We ran r2SCAN on monoclinic RbErP2O7 (space group P21/c) and found that its effective mass of electrons is 0.53 mₑ. We ran r²SCAN+rVV10 on Cs4Ca3Cl10 (space group I4/mmm) and found that its effective mass of electrons is 0.58 mₑ. We ran r2SCAN on Ba2YF7 (space group P21/c) and found that its effective mass of electrons is 0.66 mₑ. When Fe9Ti3O16 (space group P-1) is calculated with r²SCAN+U, the effective mass of electrons is 41.00 mₑ. We ran r²SCAN+rVV10 on C24H32N2O4 (space group P-1) and found that its effective mass of electrons is 22.00 mₑ. When orthorhombic Cr2NiB2 (space group Immm) is calculated with r2SCAN, the effective mass of electrons is 2.20 mₑ. We ran r2SCAN on monoclinic K2Gd4Cu4S9 (space group C2/m) and found that its effective mass of electrons is 0.84 mₑ. We ran r²SCAN+U on triclinic ZnVSF5 (space group P-1) and found that its effective mass of electrons is 7.30 mₑ. When monoclinic OsBr6F2 (space group P21/c) is calculated with r²SCAN+rVV10, the effective mass of electrons is 2.10 mₑ. We ran r²SCAN+U on tetragonal Rb4Ni3F10 (space group I4/mmm) and found that its effective mass of electrons is 4.30 mₑ. We ran r2SCAN on monoclinic Ra2PrNbO6 (space group C2/m) and found that its effective mass of electrons is 0.67 mₑ. When orthorhombic SrYAgS3 (space group Pnma) is calculated with r2SCAN, the effective mass of electrons is 0.85 mₑ. We ran r2SCAN on CoPSe (space group P21/c) and found that its effective mass of electrons is 1.00 mₑ. When tetragonal Cs2TcBrCl5 (space group I4mm) is calculated with r²SCAN+rVV10, the effective mass of electrons is 4.80 mₑ. When triclinic C18H24N10O12Zn (space group P-1) is calculated with r²SCAN+rVV10, the effective mass of electrons is 8.90 mₑ. We ran r2SCAN on monoclinic Rb2W2O7 (space group P21/c) and found that its effective mass of electrons is 1.70 mₑ. When monoclinic LaGaSe2 (space group Cm) is calculated with r²SCAN+rVV10, the effective mass of electrons is 0.59 mₑ. We ran r²SCAN+U on triclinic BiV5O10 (space group P1) and found that its effective mass of electrons is 16.00 mₑ. When trigonal AgScP2S6 (space group P-31c) is calculated with r²SCAN+rVV10, the effective mass of electrons is 3.10 mₑ. When Rb2Li2ThO4 (space group C2/m) is calculated with r2SCAN, the effective mass of electrons is 0.50 mₑ. When monoclinic GeSi2O6 (space group C2/c) is calculated with r2SCAN, the effective mass of electrons is 0.56 mₑ. When orthorhombic Cu3NbSe2S2 (space group Cmm2) is calculated with r2SCAN, the effective mass of electrons is 1.20 mₑ. We ran r2SCAN on MgSn(AsO4)2 (space group C2/m) and found that its effective mass of electrons is 0.40 mₑ. We ran r2SCAN on trigonal NaLiHfF6 (space group P-31c) and found that its effective mass of electrons is 7.40 mₑ. When monoclinic K3CePu2S6 (space group C2/m) is calculated with r²SCAN+rVV10, the effective mass of electrons is 14.00 mₑ. When Fe6OF11 (space group Amm2) is calculated with r²SCAN+U, the effective mass of electrons is 17.00 mₑ. When tetragonal K2TlVSe4 (space group I-42m) is calculated with r²SCAN+rVV10, the effective mass of electrons is 1.40 mₑ. We ran r²SCAN+rVV10 on rhombohedral K2CdSnCl6 (space group R3) and found that its effective mass of electrons is 0.49 mₑ. We ran r²SCAN+rVV10 on monoclinic C12H14Br2I4N2Pb (space group P21/c) and found that its effective mass of electrons is 0.51 mₑ. We ran r2SCAN on monoclinic TmScO2Se (space group P21/m) and found that its effective mass of electrons is 0.85 mₑ. We ran r2SCAN on monoclinic In2P2O7 (space group P21/c) and found that its effective mass of electrons is 1.20 mₑ. We ran r2SCAN on thio-LISICON Li4GeS4 and found that its effective mass of electrons is 0.79 mₑ.